Calculated properties

1. Cs2S2O6 (P63mc): GGA-PBE formation energy -1.6 eV per atom
2. RbK4As2 (R-3m): r2SCAN+rVV10 formation energy -0.5 eV per atom
3. BaBeF4 (F-43m): r2SCAN+rVV10 formation energy -3.8 eV per atom
4. Li2MnSe2 (Fdd2): r2SCAN+rVV10 formation energy -1.2 eV per atom
5. LiZrIrSn (F-43m): r²SCAN formation energy -0.5 eV per atom
6. half-Heusler SmNiBi: r²SCAN formation energy -0.8 eV per atom
7. AgFe3O6 (P-31m): r2SCAN+U formation energy -1.1 eV per atom
8. CuFeO(AsO4) (C2/c): r2SCAN+U formation energy -1.3 eV per atom
9. Ca3PN (Pnma): r²SCAN formation energy -1.2 eV per atom
10. Nb3Ni2Si3 (Cmcm), no spin: GGA-PBE formation energy -0.7 eV per atom
11. Y2BiO2 (I4/mmm): r²SCAN formation energy -2.9 eV per atom
12. CsCrF4 (P-1): r2SCAN+U formation energy -3.1 eV per atom